Simulation summary

Crystal	Space group	Case	Method	Remark	Result
amorphous SiO2 with 4.1 OH/nm²	-	band of the rock of CH2 bonded to C and Si (mixed with the rock of CH3 bonded to C; one mode per cell) at the reacting site after the step O-H* + Si(nPr)Cl3 → O-Si(nPr)Cl2* + HCl, simulation cell of 1.5 nm²	rev-vdW-DF2	such values missed their lab check in r2SCAN+rVV10; one small patch, and a learned potential made the glass; the product may have lower forms	harmonic frequency 794 cm-1
Si(110) with adsorbed H covering the rest of the surface	-	gain peak (mostly the Si-H stretch of SiH bonded to three Si) in the infrared difference spectrum (after less before, reacting groups only, field normal to the surface, 20 cm-1 line width) of the step SiH2Cl2(g) → SiHCl2* + H* (at two bonded surface atoms (bare Si and bare Si)), simulation cell of 1.3 nm²	r²SCAN+rVV10	the product may have lower forms	harmonic frequency 2165 cm-1
HfO2	Pca21	interstitial H next to interstitial O, charge +1, at a 3-fold site of O, C1 symmetry, local vibrational mode: the 2nd highest of 4, mainly a stretch of O-O	HSE06 at r²SCAN's lattice	its lab check passed, but had no case like this; the structure may be metastable in r2SCAN	harmonic vibrational frequency 1066 cm-1
theta-Al2O3	-	F–H defect pair (F_O–H_i), charge 0, at a 3-fold site of O, C1 symmetry, local vibrational mode: the 2nd highest of 3	RPBE at r²SCAN's lattice	-	harmonic vibrational frequency 1686 cm-1
β-phase Si3N4 (0001) surface with areal densities of 6.0 NH2/nm² and 6.0 NH/nm²	-	band of the scissor of NH2 bonded to Si (7 modes per cell) at the reacting site before the step N-H* + MoF6 → N-MoF5* + HF, simulation cell of 1.5 nm²	rev-vdW-DF2	such values missed their lab check in r2SCAN+rVV10	intensity-weighted band centre (harmonic) 1484 cm-1
H-saturated Ge(100)-2×1 (two H per dimer, one on each Ge)	-	band of the rock of CH3 bonded to C (mixed with the skeletal bend at N bonded to two C and Hf; skeletal bend at Hf bonded to Ge and three N; the 4th highest in wavenumber of 4 such; 2 modes per cell) at the reacting site after the step Ge-H* + Hf(NEtMe)4 → Ge-Hf(NEtMe)3* + HNEtMe, simulation cell of 1.3 nm²	DFT-PBEsol	the product may have lower forms	intensity-weighted band centre (harmonic) 432 cm-1
gaseous GeO2⁻	-	doublet, anion of: germanium dioxide	ωB97X-D3(BJ)	-	harmonic vibrational frequency of mode 1 of 3 (ascending order) 256 cm-1; harmonic vibrational frequency of mode 2 of 3 (ascending order) 816 cm-1; harmonic vibrational frequency of mode 3 of 3 (ascending order) 857 cm-1
otherwise H-covered 4H-SiC(11-20)	-	band of the antisymmetric deformation of SiH3 bonded to C (the lower in wavenumber of 2 such; one mode per cell) at the reacting site after the step SiH4(g) → SiH3* + H* (at two bonded surface atoms (bare Si and bare C)), 1.1 nm² cell	DFT-PBEsol	the product may have lower forms	harmonic frequency 892 cm-1
c-In2O3	-	Al–C defect pair (AlIn–CO), charge +4, C1 symmetry, local vibrational mode: the highest of 7 found about its light atoms, mainly a stretch of O-C	RPBE at r²SCAN's lattice	its lab check passed, but had no case like this; further local modes may be missing	harmonic vibrational frequency 1379 cm-1
monoclinic ZrO2	-	Ca–H defect pair (Ca_Zr–H_i), charge -1, C1 symmetry, local vibrational mode: the highest of 2, mainly a stretch of O-H	HSE06 at r²SCAN's lattice	rough, as the stretch pulls hard on its neighbours	harmonic vibrational frequency 3360 cm-1